Calculated properties

According to DFT-PBEsol, a (110) film of Ni4Zn (about 12 Å thick ({210} on the underlying cubic axes), with Co for the outermost Ni) has a D(E) averaged from about 0.2 eV below to about 0.2 eV above E$_{F}$ of 1.509 states/eV per atom, a spin polarization around the Fermi energy of -66.35 % and a max. atomic spin moment m$_{s}$ of 1.851 Bohr magnetons.
At the LAK level, Sr$_{5}$TaSb$_{3}$O$_{15}$ (P3m1) (remark: doubtful: it includes the strain energy of another functional's geometry) shows a formation enthalpy of -2.65 eV atom⁻¹.
According to SCAN+rVV10, the (10-10) surface of Ba2Pt2Al (R-3m) (5.0 Å film) (remark: doubtful: the cells may differ in a second way, such as a distortion that only some of them made, so their differences needn't come from the stated change) has a work function of 2.68 eV.
At the DFT (r2SCAN) level, the (001) surface of Ti5Nb2 (C2/c) (10.7 Å film) (remark: doubtful: the cells may differ in a second way, such as a distortion that only some of them made, so their differences needn't come from the stated change) shows an E$_{surf}$ of 2.19 J m⁻².
According to MACE-MPA-0 (machine-learned potential), a neutral interstitial hydrogen atom ($\mathrm{H_{i}}$) in Zr$_{3}$Mo$_{3}$N$_{4}$ (R32) (40-atom supercell, referenced to the pure elements) has a defect formation energy of 0.05 eV.
At the SOGGA11 level, FeNi$_{6}$Al (P4/mmm) shows a net magnetic moment μ of 0.64 μ_B/atom.
According to DFT (LDA), a sheet of Hf2ZrTiSe8 has an E$_{vac}$ − E$_{VBM}$ of 5.82 eV.
At the vdW-DF3-opt1 level, the (1 1 0) facet of RhPdZnGa (F$\bar{4}$3m) (8.5 Å thick) shows a work function of 5.08 eV.
According to DFT (r2SCAN), a neutral mercury-on-rubidium antisite ($\mathrm{Hg_{Rb}}$) in Rb$_{2}$PdHg$_{2}$Cl$_{8}$ (C2/m) (26-atom supercell, referenced to the pure elements) has a defect formation energy of 4.50 eV.
According to SevenNet-0 (machine-learned potential), Cs₂SrSnGeSe₄ (Cm) has a formation enthalpy of -1.07 eV atom⁻¹.
At the DFT-PBEsol level, the (11$\bar{2}$0) facet of ScSH (P$\bar{6}$m2) (5.2 Å thick) shows an E$_{vac}$ − E$_{VBM}$ of 4.56 eV.
According to hybrid DFT (HSE06), a mercury-on-indium substitution ($\mathrm{Hg_{In}}$) (site 3 of 4) in In$_{4}$Ga$_{3}$As$_{7}$ (Cm) (1 of 12 replaced) (remark: doubtful) has a substitution energy of 1.54 eV.